DFT results

r2SCAN molecular dynamics gives one impact of a neutral 25 eV Ne atom on restructured model of amorphous Si$_{3}$N$_{4}$ containing NH$_{2}$ and NH (incident along the normal, aimed at a point 0.1 Å from the highest Si atom, on a line that passes 0.60 Å from H 0.7 Å above the top and 0.66 Å from N at the top, slab at 0 K) (remark: one trajectory, not a mean; a learned potential made the glass) a Ne projectile depth at deepest penetration (from the topmost host atom, positive downward) of 0.01 angstrom, a minimum over time of the distance from the projectile to the nearest H atom of 1.25 angstrom, a minimum over time of the distance from the projectile to the nearest N atom of 1.46 angstrom, a minimum over time of the distance from the projectile to the nearest Si atom of 2.06 angstrom, a maximum E$_{recoil}$ over all Si atoms of the slab of 1.01 eV and a maximum E$_{recoil}$ over all N atoms of the slab of 11.12 eV.